DFT results

Within PBEsol on HSE06 geometries, a nearest-neighbor Al_Zr–W_Hf pair in ordered Hf₀.₅Zr₀.₅O₂ (No. 7) (polar orthorhombic phase, Hf and Zr in alternate (001) planes, charge 0, spin 1/2, about C1 symmetry, nucleus: W with 7 O at 1.91 to 2.25 Å, part of the defect and with the most spin) (remark: transition-metal guests' couplings missed their lab check; much of the isotropic part may be the PAW potential's error; the PAW potential made test molecules' isotropic parts too large; the orbital term is left out, and may be large; the isotropic part lacks core polarization) is found to have an isotropic ¹⁸³W hyperfine coupling a of -115 MHz.